Calculated properties

Task: estimate the r2SCAN result for an interstitial B atom in CaCu6O8 [Fm-3m].
Answer: binding energy of one added B atom 5.20 eV, volume that one added B atom takes up 20.8 Å³ and change of the cell's net moment with one B atom added 2.24 μB

Q: What does r2SCAN give for an interstitial B atom in YTa2N4 [Cmcm]?
A: The binding energy of one added B atom is -1.04 eV, the volume that one added B atom takes up is 5.1 Å³ and the change of the cell's net moment with one B atom added is 0.00 μB.

Q: What does r2SCAN give for interstitial B in ZrTi4N6 [Cmcm]?
A: The binding energy of one added B atom is 0.20 eV, the volume that one added B atom takes up is 1.5 Å³ and the change of the cell's net moment with one B atom added is 0.00 μB.

Q: What does r2SCAN give for interstitial B in TiPtSi [Pnma]?
A: The binding energy of one added B atom is -1.41 eV, the volume that one added B atom takes up is 7.0 Å³ and the change of the cell's net moment with one B atom added is 0.00 μB.

Q: What does r2SCAN give for an interstitial B atom in Fe3Pd [Fm-3m]?
A: The binding energy of one added B atom is -1.06 eV, the volume that one added B atom takes up is 8.0 Å³ and the change of the cell's net moment with one B atom added is -1.78 μB.

Q: What does r2SCAN give for an interstitial B atom in Hf2AlN MAX phase?
A: The binding energy of one added B atom is 0.05 eV, the volume that one added B atom takes up is -1.9 Å³ and the change of the cell's net moment with one B atom added is 0.00 μB.

Task: estimate the r2SCAN result for an interstitial B atom in Sc2Ti2N3 [C2/m].
Answer: binding energy of one added B atom 0.07 eV, volume that one added B atom takes up 2.9 Å³ and change of the cell's net moment with one B atom added 0.00 μB

Task: estimate the r2SCAN result for an interstitial B atom in Mn3CoSi4 [R3].
Answer: binding energy of one added B atom -1.44 eV, volume that one added B atom takes up 2.8 Å³ and change of the cell's net moment with one B atom added -4.01 μB

Task: estimate the r2SCAN result for an interstitial B atom in MgTa2N4 [Cmcm] (remark: may include the filling of a band).
Answer: binding energy of one added B atom 0.95 eV

Q: What does r2SCAN+rVV10 give for an interstitial B atom in Mg2Cd2TeSe3 [C2]?
A: The binding energy of one added B atom is -3.95 eV, the volume that one added B atom takes up is 19.3 Å³ and the change of the cell's net moment with one B atom added is 1 μB.

Q: What does r2SCAN give for an interstitial B atom in Cr5N6 [P63/mcm] (remark: may include the filling of a band)?
A: The binding energy of one added B atom is -0.02 eV.

Task: estimate the r2SCAN+rVV10 result for interstitial B in Zn2TeSe [P-4m2].
Answer: binding energy of one added B atom -3.78 eV, volume that one added B atom takes up 19.4 Å³ and change of the cell's net moment with one B atom added 1 μB

Task: estimate the r2SCAN result for an interstitial B atom in CoSb2-type iridium pernitride (remark: may include the filling of a band, with the framework broken).
Answer: binding energy of one added B atom -2.58 eV

Q: What does r2SCAN give for interstitial B in Th4Pd15Zn [P4/mmm]?
A: The binding energy of one added B atom is 0.34 eV, the volume that one added B atom takes up is 9.0 Å³ and the change of the cell's net moment with one B atom added is 0.00 μB.

Q: What does r2SCAN give for an interstitial B atom in iridium trioxide [R-3c]?
A: The binding energy of one added B atom is 6.04 eV, the volume that one added B atom takes up is 2.0 Å³ and the change of the cell's net moment with one B atom added is 0.00 μB.

Task: estimate the r2SCAN+rVV10 result for an interstitial B atom in Zn2Sn2Sb3P [C2].
Answer: binding energy of one added B atom -2.59 eV, volume that one added B atom takes up 19.1 Å³ and change of the cell's net moment with one B atom added 1 μB